crystal	symmetry	case	theory	result
In3GaAs4	Amm2	-	DFT-LDA	calculated gap between filled and empty levels 0.033 eV
Hg2Zn2Se3Te	P-4m2	-	HSE06 hybrid DFT	calculated gap between filled and empty levels 0.564 eV
In4GaAs3Sb2	R3m	-	r2SCAN meta-GGA	calculated gap between filled and empty levels 0.000 eV
zinc-blende GaAs	-	P substitutional on Ga, substituted fraction x = 1/16	DSH	calculated gap between filled and empty levels 0.664 eV
Mg2SiO4	I41/amd	As substituting for Mg, 1 in 8	HSE06 hybrid DFT	calculated gap between filled and empty levels 1.704 eV; net spin moment of the cell 1 μB; largest spin moment on one atom 0.345 μB
SiO2	P6322	Fe substituting for Si, 1 in 12	HSE06 hybrid DFT	calculated gap between filled and empty levels 1.161 eV; net spin moment of the cell 4 μB; largest spin moment on one atom 3.608 μB
V5O12	P1	-	HSEsol	calculated gap between filled and empty levels 1.919 eV; largest spin moment on one atom 0.954 μB
In7GaAs6Sb2	Pm	neutral O interstitial defect, 32 atoms/cell	HSE06 hybrid DFT	calculated gap between filled and empty levels 0.179 eV